Calculated properties

C7H12Li2O11S in P-1, (1-10) surface, ending in Li over O and H, from the bulk band edges by r2SCAN+rVV10 → electron affinity 2.49 eV
Cu₂TiTe₃ in C2/m by r2SCAN with HSE06 band edges → p-type doping limit above the VBM -0.63 eV, depth of the n-type pinning level below EC -0.02 eV
BiCoSe in P213, Co vacancy, in the growth that favours it most by r2SCAN with HSE06 band edges (remark: further charges may be stable) → E_form (EF at midgap) 1.05 eV
antiperovskite Ca3BiN in Pm-3m, interstitial Ca, in the growth that favours it most by r2SCAN with HSE06 band edges (remark: further charges may be stable) → E_form (EF at midgap) 3.70 eV
zinc-blende ZnS in F-43m, S vacancy by r2SCAN with HSE06 band edges → (+2/0) thermodynamic transition level above the valence band edge 1.65 eV, (+2/0) thermodynamic transition level below the conduction band edge 1.72 eV, (0/-1) thermodynamic transition level above the valence band edge 2.92 eV, (0/-1) thermodynamic transition level below the conduction band edge 0.45 eV, (-1/-2) thermodynamic transition level above the valence band edge 3.04 eV, (-1/-2) thermodynamic transition level below the conduction band edge 0.33 eV
scheelite LuNbO4 in I41/a, interstitial O by r2SCAN with HSE06 band edges → number of unpaired electrons in the +2 charge state 0.00, number of unpaired electrons in the +1 charge state 1, number of unpaired electrons in the 0 charge state 0.00, number of unpaired electrons in the -2 charge state 0.00
BiInTe₂(0001) surface in R3̄m, terminated by a half layer of In, with Te beneath by r2SCAN+rVV10 → tensile surface stress τ averaged over in-plane directions 0.5 N/m
InGaZnO₄ in P2/m, W(In)–Vac(Ga), ordered alloy phase by r²SCAN (remark: W_In–v_Ga can rearrange into a lower defect; v_Ga can rearrange into a lower defect) → binding energy of the complex for (W(In)-Vac(Ga))′ formed from W(In)•• + Vac(Ga)′′′ (positive means attraction) 2.22 eV
C₉H₁₀CeNO₁₂(100) surface in P1̄, H-terminated, with O (out of HO), H (out of HO) and 2 O beneath, from the bulk band edges by r2SCAN+rVV10 → electron affinity 3.70 eV
Pb₂ZrTiO₆(110) surface in I4mm, Pb₂O₂-terminated, with ZrTiO₄ beneath, from the bulk band edges by HSE06 → IP 5.41 eV
La2Au in Pnma, (001) surface, ending in La over LaAu by r²SCAN → surface formation energy 0.83 J/m²
SrCaMo2O8 in I-4m2, (101) surface, ending in Sr over 2 O, from the bulk band edges by HSE06 → IP 6.88 eV